We ran r2SCAN+rVV10 on Ag2ZnSiTe4 (space group #121) and found that its a-axis lattice thermal conductivity at 300 K (r2SCAN, phonon BTE) is 1.40 W/(m K), its phonon thermal conductivity along b at 300 K from r²SCAN Boltzmann transport calculations is 1.40 W/(m K), its c-axis lattice thermal conductivity at 300 K from the Boltzmann transport equation with r2SCAN is 0.92 W/(m K), its r2SCAN BTE mean free path Λ50 at 50% thermal conductivity accumulation at 300 K is 14.4 nm, its Tr(κL)/3 of the isotopically pure material at 300 K (BTE, r2SCAN functional) is 1.26 W/(m K) and its 4ph scattering rate Γ_4ph normalised by the total rate for heat-carrying modes at 300 K (BTE with r2SCAN force constants) is 21.8 %.